First-principles data

monoclinic HfO₂, strontium substitutional on hafnium complexed with a zirconium substitutional on hafnium, in the q = -2 charge state
functional: r2SCAN
remark: such values missed their lab check
initial-state O 1s binding-energy shift from the perfect crystal (one atom 4.2 Å from the defect's centre): -0.68 eV
initial-state O 1s binding-energy shift from the perfect crystal (one atom 4.3 Å from the defect's centre): -0.66 eV

aqueous OH⁻ cleavage transition state of the W-O bond in the WO₂(OH)-OWO₂OH cluster model of WO₃, 4 further explicit waters, etchant at 1 mol/L, hydrolysis; at this point: W-O breaks
functional: ωB97M-V/SMD//B3LYP-D4
W-O Wiberg bond order (bond to the leaving group): 0.09
intrinsic atomic orbital charge on the leaving O: -0.75 e

amorphous In-Ga oxide (In:Ga = 1:5), 12 In atoms, defect-free, quenched sample 7
functional: LAK on r2SCAN geometries
remark: such values missed their lab check, which had only other elements; a learned potential made the glass
mean size of the quadrupole coupling C_Q of ¹¹⁵In (over all): 206 MHz
mean size of the quadrupole coupling C_Q of ¹¹⁵In (over the 4 bonded to 5 O): 196 MHz
mean size of the quadrupole coupling C_Q of ¹¹⁵In (over the 6 bonded to 6 O): 178 MHz

rocksalt-structured Al₀.₇₅Sc₀.₂₅N with 4.17% of its cation sites taken by Mg and 4.17% by Hf, unstressed, disorder represented by a single Al₃₂Sc₁₂Hf₂Mg₂N₄₈ quasirandom cell
functional: PBEsol
remark: the same calculation in r2SCAN+rVV10 missed its lab check
energy relative to the wurtzite phase: 43.1 meV per formula unit

amorphous InGaZnO₄ slab bearing 6.9 OH per square nanometer of surface, band of the O-H stretch of weakly hydrogen-bonded OH bonded to In and Zn (one mode per cell) at the reacting site after the step O-H* + O-SiH2(NHtBu)* → (O)2SiH2* + tBuNH2 (earlier: SiH2(NHtBu)2 binds at O-H and loses NHtBu as tBuNH2), 1.2 nm² surface cell
functional: PBEsol
remark: one small patch, and a learned potential made the glass; the product may have lower forms
mean length of the stretching bonds: 0.983 Å

gas-phase dissociative electron attachment e⁻ + Co(NH2)(cod) → Co(NH2)⁻ + cod, cod: 1,5-cyclooctadiene
functional: B2GP-PLYP-D3(BJ)//ωB97X-D3(BJ)
remark: not checked against measurements; spin-contaminated
thermochemical threshold energy at 0 K: 0.89 eV

aqueous-phase hydrolytic cleavage of the Si–H bond of Si(OH)₃-H with H₃O⁺ as the acid, 3 added explicit waters, c(etchant) = 1 mol/L, along the associative path
functional: ωB97M-V/SMD//B3LYP-D4
remark: this method missed its lab check; a structure keeps a stray imaginary mode; probably too high, as the hydronium must stay beside the bond
electronic energy of the second transition state relative to the separated reactants (H transfer): 2.4 kJ/mol
electronic energy of the product complex relative to the separated reactants: -89.1 kJ/mol

OH/H-terminated AlN(10-10) (one OH on each top-layer Al, one H on each top-layer N), Ti atom (bonded to 4 Cl, and to 2 O of the surface) of intact adsorbed TiCl4, at a coverage of 1.08/nm²
functional: HSE06 ΔSCF on r2SCAN+rVV10 geometries
remark: not checked against measurements; the surface is metastable, as it has a lower form; less sure, as electrons probably drifted into a level that the hole pulls down; less sure for a transition metal in a compound
core-level Ti 2p3/2 binding-energy shift (relative to Ti bonded to 4 Cl in gaseous TiCl4): -1.74 eV

protonolysis reaction NbClF₄(g) + HCl(g) → NbCl₂F₃(g) + HF(g)
functional: transition-state theory with Eckart tunneling on PBE0-D3(BJ)//ωB97X-D3(BJ)
remark: the same calculation in ωB97M-V missed its lab check on rates
log10 of the rate constant in cm³ molecule⁻¹ s⁻¹ (100 °C, high-pressure limit): -17.0
log10 of the rate constant in cm³ molecule⁻¹ s⁻¹ (200 °C, high-pressure limit): -16.3
log10 of the rate constant in cm³ molecule⁻¹ s⁻¹ (300 °C, high-pressure limit): -15.7
log10 of the rate constant in cm³ molecule⁻¹ s⁻¹ (400 °C, high-pressure limit): -15.3

β-ZrF₄(100) with one added ZrF₄ unit, reaction Zr* + 4 F* + 3 SiH4(g) → ZrH3F(g) + 3 SiH3F(g) at the added Zr atom (originally bonded to 6 F), 1.54 nm² supercell
functional: RPBE//r2SCAN+rVV10
remark: r2SCAN+rVV10 missed its lab check on which materials etch
overall reaction energy per atom removed: 3.56 eV

zinc-blende ZnS(110), with one H2S for each top Zn, a third of them split into SH and H, band of the S-H stretch of weakly hydrogen-bonded SH bonded to three Zn (one mode per cell) at the reacting site after the step S-H* + HfCl4 → S-HfCl3* + HCl, 1.2 nm² cell
functional: PBEsol
remark: not checked against measurements; the product may have lower forms; rough, from few k-points
infrared intensity (per cell, summed over both in-plane directions): 1800 km/mol

bare (001)-oriented monoclinic WO₃ surface, ordered monolayer of the carboxylic acid C7HF5O2 (R-COOH → RCOO* + H*, R = pentafluorophenyl, H* on a surface anion), 1.84 molecules/nm², 1 per cell
functional: optB88-vdW on rev-vdW-DF2 geometries
remark: not checked against measurements; protons moved, so the layer isn't quite the equation's product
reaction energy per molecule (from the uncoated surface and the gas, negative if favourable): -1.69 eV

bare (111) surface of cubic bixbyite Y₂O₃, surface Y atom (bonded to 5 O, and to 2 O of the adsorbate; 1.1 Å below the adsorbate-free surface's top heavy atom) beside reacted acetylacetone (enol) (split into C5H7O2 (on Y) and H (on O)), at a coverage of 0.52/nm²
functional: PBEsol ΔSCF on r2SCAN+rVV10 geometries
remark: its lab check passed, but had no case like this; its calibration, in a metal, may not carry over; other products may be lower; less sure for a transition metal in a compound
core-level Y 3d5/2 binding energy (from the vacuum level of the adsorbate-free surface, calibrated to one measured line): 160.99 eV

a free-standing (-111) film of 6 cation layers cut from monoclinic (P21/c) ZrO2, 2×1 cell, bare, doped with 2 La for Zr and 1 O vacancy per 89 Å² cell, dopants in the outermost cation layer
functional: r2SCAN on r2SCAN+rVV10 geometries
remark: not checked against measurements
solution energy (taking up hexagonal La2O3 and giving off monoclinic ZrO2): -0.651 eV per La
change on doping in the vacuum-level step (face near the dopants minus far face): -0.75 eV

α-quartz SiO2(10-10) with 7.6 vicinal silanols per nm², after replacing 2.3 OH per nm² by F, 1.31 nm² cell
functional: r2SCAN+rVV10
number of broken back bonds in the cell: 0

a C dangling bond (backed by three C) near the interface of SiO2 on diamond(111), 0.9 Å into the diamond from interface 1
functional: HISS
remark: one site in one model; the same calculation in HSE06 failed its lab check on Si and SiC
transition level above valence band of diamond (+1/0): 0.14 eV
transition level above valence band of diamond (0/-1): 3.76 eV

amorphous gallium zinc oxide with an atomic Ga:Zn ratio of 2:1, Zn atom (bonded to 4 O; 2.37 Å from the defect) at interstitial H (charge -1; as a hydroxyl; nearest metals Zn at 2.4 Å, Ga at 2.4 Å, Ga at 2.4 Å, Zn at 2.5 Å and Ga at 2.6 Å)
functional: HSE06 on r2SCAN geometries
remark: such values missed their lab check; a learned potential made the glass; metals trap two of the electrons; includes a lasting rearrangement of the glass
quadrupole coupling C_Q of ⁶⁷Zn: -35.3 MHz

hexagonal La2O3 (space group P-3m1), Ni on La's site, charge -2, spin 1/2, about C1 symmetry, nucleus: O with 1 Ni at 1.94 Å and 3 La at 2.37 to 2.43 Å, 1.94 Å from the atom with the most spin, mean of 2 alike
functional: r2SCAN on HSE06 geometries
quadrupole coupling eQVzz/h of ¹⁷O: -2.72 MHz
net spin on the atom (in its Voronoi cell): 0.010 electrons

the reaction Ni(CH2CHCH2)* → Ni(CH2CHCH)* + H* on Ni(111)
functional: harmonic transition-state theory on r2SCAN+rVV10//rev-vdW-DF2
remark: the same calculation in rev-vdW-DF2 missed its lab check on barriers
log10 of the forward rate constant in s⁻¹ (200 °C): 8.5
log10 of the forward rate constant in s⁻¹ (300 °C): 9.1
log10 of the forward rate constant in s⁻¹ (400 °C): 9.5
log10 of the backward rate constant in s⁻¹ (300 °C, per site at unit coverages): 7.3

gas-phase reaction cyclo[CH2CH2CHCHCHCHCHCH] → cyclo[CH2CHCHCHCHCHCHCH] + H
functional: a collision-limit estimate on ωB97M-V//PBE0-D3(BJ) with Lindemann falloff
remark: not checked against measurements
log10 of an upper bound on the rate constant in s⁻¹ (300 °C, in 100 Pa of N2): -5.3

sapphire (Al₂O₃), cobalt interstitial, charge +2, spin 3/2, about Ci symmetry, nucleus: Co with 6 O at 1.98 to 1.99 Å and 2 Al at 2.25 Å, part of the defect and with the most spin
functional: DD-PBE0 on HSE06 geometries
remark: transition-metal guests' couplings missed their lab check; the orbital term is left out, and may be large
isotropic ⁵⁹Co hyperfine coupling a: -175 MHz
axial ⁵⁹Co hyperfine coupling b (A∥ = a + 2b): -43.5 MHz

bond-breaking step Rh(CH₂CHCH₂)₃* → Rh(CH₂CHCH₂)₂(CH₂CHCH)* + hydrogen adatom on rhodium (211) with a preadsorbed CO density of 7.3 nm⁻², supercell area of 1.78 nm²
functional: rev-vdW-DF2
remark: the barrier may be too high, as the path starts above the reactants' lowest state
C-H distance in the transition state (breaking bond): 1.63 Å
magnitude of the transition state's imaginary frequency (rigid slab): 703 cm-1
net Bader charge on the adsorbate in the transition state: 0.20 e
zero-point correction to the forward barrier: -0.15 eV

rock salt MgO, chromium substitutional on magnesium, spin state with total moment 3 μB for defect charge +1 and 4 μB for defect charge 0
functional: DD-r2SCAN
remark: such values missed their lab check
relaxation energy (charge +1, from the geometry of charge 0): 1.74 eV
Huang Rhys factor (charge +1, from the geometry of charge 0): 24
effective phonon energy (charge +1, along the +1/0 configuration coordinate): 68 meV
relaxation energy (charge 0, from the geometry of charge +1): 1.84 eV
Huang Rhys factor (charge 0, from the geometry of charge +1): 26
effective phonon energy (charge 0, along the +1/0 configuration coordinate): 67 meV

amorphous gallium zinc oxide with an atomic Ga:Zn ratio of 1:5, O atom (bonded to 4 Zn; 2.78 Å from the defect) at an O vacancy holding one H (charge -1; as H on metal; the missing O was bonded to 2 Ga and 1 Zn; nearest metals Ga at 1.4 Å, Ga at 1.6 Å, Zn at 1.7 Å, Zn at 3.2 Å and Zn at 3.3 Å)
functional: LAK on r2SCAN geometries
remark: such values missed their lab check; a learned potential made the glass; it may ionize in a larger cell; metals trap two of the electrons, and in HSE06 such forms are almost never as stable as charge +1
quadrupole coupling C_Q of ¹⁷O: 1.57 MHz

rhombohedral YOF (space group R-3m), calcium substitutional on yttrium
functional: HSE06
remark: the carriers may be the host's own; a charge may not be stable; a further charge may be stable; not checked against measurements
highest stable charge: 2 e

BPSG dielectric containing three boron and two phosphorus atoms per 14 silicon atoms (represented by Si₂₈B₆P₄O₇₅), reaction P-O + H2S → P-SH + H-O of one molecule with one P-O bond, scissile P–O bond of 1.57 Å, picked for low TS and product energy, attacked P bound to 4 O, leaving O bound to 1 P and 1 Si at an angle of 151° to the bond
functional: r2SCAN+rVV10
remark: not checked against measurements; the glass is a bond-switching model
energy of the molecule beside the bond before it reacts (relative to the free gas and the empty glass): -0.33 eV

TaSi₂ (space group P6₂22), free-standing [0001] NW (diameter 0.65 nm), 15 atoms per unit cell, composition Ta₅Si₁₀, T = 300 K, transport along the wire axis
functional: PBEsol on rescaled r2SCAN geometries
remark: not checked against measurements; partly reconstructed from the ideal cut
ballistic conductance (Fermi level shifted by -0.2 eV): 1.12 G₀
ballistic conductance (Fermi level shifted by -0.1 eV): 1.93 G₀
ballistic conductance (Fermi level shifted by +0.1 eV): 2.12 G₀
ballistic conductance (Fermi level shifted by +0.2 eV): 3.17 G₀

Cl/Si₀.₅Ge₀.₅(100)-(2×1) with two Cl per dimer, one on each atom, Mo atom (in Cl2MoO2; bonded to 2 O and 2 Cl, and to Cl of the surface) of reacted MoO2Cl2 (turned into Cl3MoO2 (with Cl from the slab, on Si)), at a coverage of 0.82/nm²
functional: HSE06 ΔSCF on r2SCAN+rVV10 geometries
remark: not checked against measurements; one random arrangement of the alloy; other products may be lower; less sure, as electrons probably drifted into a level that the hole pulls down; less sure for a transition metal in a compound
core-level Mo 3d5/2 binding-energy shift (relative to Mo bonded to 2 O and 2 Cl in gaseous MoO2Cl2): -2.48 eV

a shorted capacitor of tetragonal (P4mm) PbZr0.5Ti0.5O3 (001) between TiN(001) electrodes, 16 cation planes thick, ending in (Zr,Ti)O2 below and PbO above, ordered alloy, rock-salt TiN strained to fit the film, abrupt single-domain model, polarized away from the top interface
functional: r2SCAN+rVV10
remark: not checked against measurements; the electrode is strained by up to 5.5%
out-of-plane strain in the film's middle (relative to the bulk at the same in-plane lattice): -0.3 %

Cu (space group Fm-3m), K migration by the vacancy mechanism, on Cu's site, paired with a vacancy of Cu
functional: r2SCAN
Bader charge of K (at the transition state): 0.56 e
magnetic moment of K (at the transition state): 0 μB
relaxation volume (at the transition state): 14.5 Å³
shortest K-Cu distance (at the transition state): 2.62 Å

aqueous [AsO(C6H4O2)(OH)]²⁻, trigonal pyramidal, singlet, ligand bound by 1 phenolic O; ligand, in any protonation state: catecholate
functional: B3LYP-D4/C-PCM with no outer waters
bond length from As to the ligand's phenolic O: 1.927 Å
bond length from As to oxo: 1.702 Å
bond length from As to hydroxide: 1.846 Å

additional N atom in a-Al₆₀Ti₄₀, single cell, most stable site, neighbours Ti 1.94, 1.98, 2.11, 2.12, 2.14 Å, no ZPE
functional: r2SCAN
remark: not checked against measurements; a learned potential made the glass
solution energy at the most stable site (per atom, from N2 gas): -2.87 eV